Computed values

Q: What does DFT (PBE) give for Sr2TiBiSe6 (P4/mmm)?
A: The ρ is 5.048 g cm⁻³, the mean distance to the closest neighbouring atom is 2.770 Å, the cell length a is 5.330 Å, the unit-cell edge length c is 10.49 Å and the average distance from the Bi site to its 6 nearest neighbors is 2.714 Å.